First-principles data

formula & system & method & length of the shortest palladium–palladium bond [angstrom] & largest bond length d(Pd–Pd) [angstrom] & interatomic distance of the Pd-O bond (substrate to adsorbate) [angstrom] \\
\hline
bare Pd(111) surface & surface Pd atom (bonded to 9 Pd, and to O of the adsorbate; 0.1 Å above the adsorbate-free surface's top heavy atom) beside intact adsorbed HCOOH, 0.95 nm⁻² coverage & r2SCAN+rVV10 & 2.77 & 2.81 & 2.20 \\